Compound & System & Functional & Remark & Distance between the attacked Si and the Br of the molecule [angstrom] \\
\hline
hydrogenated amorphous silicon carbonitride (SiCN:H) with 39% H (modelled as Si36N22C28H54) & reaction Si-CH3 + HBr → Si-Br + CH4 of one molecule with one Si-CH3 bond, at one 1.88 Å bond picked for a low transition state, with the attacked Si bonded to 1 N and 3 C, and the leaving C to 3 H and 1 Si at angles of 106°, 112° and 116° to the bond, in the product & r2SCAN+rVV10 & the glass is a bond-switching model & 2.28 \\